Calculated properties

Within r2SCAN, orthorhombic Ag1 Co1 Ir1 Ni1 in Pmm2 is found to have a net magnetization of 0.92 μB per atom.
orthorhombic Cu5 V1 in Cmmm was studied in HSE06 (remark: not the ground state; doubtful: the cell isn't fully relaxed), where its net magnetization equals 0.49 μB per atom.